{"formula": "CsRbPdS2 (100) surface", "sg": "Imm2, orthorhombic", "case": "d_slab = 11.0 Å", "xc": "rVV10", "E_vac − E_VBM [eV]": 2.71}
{"formula": "YMn6Ge6", "sg": "P6/mmm, hexagonal", "case": "arsenic on the germanium site (site 2 of 3), dopant: As, 16.7%", "xc": "LDA", "density of states N(E) averaged over approximately E_F ± 0.4 eV [states/eV per atom]": 0.689, "degree of spin polarisation around E_F [%]": 1.66, "net spin magnetisation per cell [μB]": 10.97, "largest atomic spin magnetic moment [μB]": 1.892}
{"formula": "LaY3Ni8", "sg": "Cm, monoclinic", "xc": "HSE06", "density of states N(E) averaged over approximately E_F ± 0.4 eV [states/eV per atom]": 0.370}
{"formula": "LaPd4P2", "sg": "P4_2/mnm, tetragonal", "case": "tellurium on the phosphorus site, 1 out of 8", "xc": "r2SCAN", "density of states N(E) averaged over approximately E_F ± 0.4 eV [states/eV per atom]": 0.604}
{"formula": "Fe3Pt (0001) surface", "sg": "R-3m, rhombohedral", "case": "d_slab = 5.2 Å", "xc": "HSE06", "WF [eV]": 4.30}
{"formula": "TlHgAsS3", "sg": "Cmce, orthorhombic", "case": "cadmium on the thallium site, dopant: Cd, 25%", "xc": "r2SCAN", "remark": "doubtful", "cell length c [Å]": 16.61}
{"formula": "Pt2AuTe3", "sg": "P-3m1, trigonal", "xc": "r2SCAN+SOC", "calculated energy band gap [eV]": 0.00}
{"formula": "TiFePt2", "sg": "I4/mmm, tetragonal", "xc": "EAM (force field)", "volume [Å^3/atom]": 14.4}
{"formula": "ZrGeO4", "sg": "C2/c, monoclinic", "case": "ruthenium on the zirconium site, 1 out of 4", "xc": "N12", "remark": "doubtful: it includes the strain energy of another functional's geometry", "ΔE_sub [eV]": 10.27}
{"formula": "Lu4Zr3O12", "sg": "P-1, triclinic", "case": "neutral oxygen vacancy (site 6 of 6), 38-atom supercell, referenced to the pure elements", "xc": "MACE-MPA-0 (machine-learned potential)", "formation energy [eV]": 5.63}
{"formula": "W2MoAl", "sg": "Ama2, orthorhombic", "case": "iron on the molybdenum site, 1 out of 8", "xc": "r2SCAN", "a-axis length [Å]": 4.975, "unit-cell edge length b [Å]": 6.975, "cell length c [Å]": 6.978, "mean dopant–neighbour distance over the 14 closest atoms [Å]": 2.861, "relative change in volume per atom [%]": -1.000}
{"formula": "FeNiSe4", "sg": "C2/m, monoclinic", "case": "free-standing 2D crystal, 2L", "xc": "HSEsol", "calculated energy band gap [eV]": 0.00}
{"formula": "Sc4AsSe3 (100) surface", "sg": "I4/mmm, tetragonal", "case": "d_slab = 5.4 Å", "xc": "PET-OMat-S (machine-learned potential)", "surface energy per unit area [J/m^2]": 0.38}
{"formula": "Ti2Sn", "sg": "P6_3/mmc, hexagonal", "case": "zirconium on the titanium site (14-fold site), 1 out of 24", "xc": "r2SCAN", "a-axis length [Å]": 4.744, "cell length c [Å]": 5.638, "mean dopant–neighbour distance over the 14 closest atoms [Å]": 3.063, "relative change in volume per atom [%]": 0.911}
{"formula": "Ta4MoSi3C8", "sg": "P3m1", "xc": "LDA", "density of states N(E) averaged over approximately E_F ± 0.4 eV [states/eV per atom]": 0.435}
{"formula": "InAl2NAs2", "sg": "P1, triclinic", "xc": "PBEsol", "a-axis length [Å]": 3.726, "unit-cell edge length b [Å]": 5.320, "cell length c [Å]": 6.616, "mass density [g/cm3]": 4.785, "nearest-neighbor distance averaged over all atoms [Å]": 2.153, "mean shortest distance from Al to any other atom [Å]": 1.970}